DFT results

compound	space group	method	average volume per atom [Å³ per atom]
Ni₅Ag₃	Fmmm, No. 69	PBEsol	12.7
WCoNi₂Si₅	P3m1, No. 156	MACE-MPA-0 (machine-learned potential)	13.6
CaRhSn2	P21/m	r2SCAN	22.2
YMn₄Si₂	Cmmm, No. 65	PBEsol	13.5
Sc₃S₂	R3̄m, No. 166	PBEsol	18.9
Bi₂S₂Se	Immm, No. 71	HSE06	30.0
magnesium selenate	I4̄, No. 82	LDA	17.7
NaZr₃O₆	Cm, No. 8	PBEsol	12.7
Sc10Sb5As3Se2	Pm	PET-OMAD-S (machine-learned potential)	22.1
Mn2Ag2AlS6	C2/m	PBEsol	19.3
BeCd₃S₄	I4̄2m, No. 121	PBEsol	21.5
Bi2SSe2	Cm	BEEF-vdW	31.0
LaPtPdIn	R3m, No. 160	r2SCAN	22.3
MnIn	P4/mmm	PBEsol	16.3
Sc2IrPt3	R-3m	LDA	16.5
FrAg3S2	P-3m1	PBEsol	30.9